DFT results

| Crystal | Symmetry | Functional | Remark | Enthalpy of mixing ΔH_mix from the Pm-3m end members Ca3GeO and Sr3GeO [meV atom⁻¹] |
|---|---|---|---|---|
| Sr5CaGe2O2 | I4/mmm | r²SCAN+rVV10 | doubtful: the cell and its end members may not have kept one structure | 11.86 |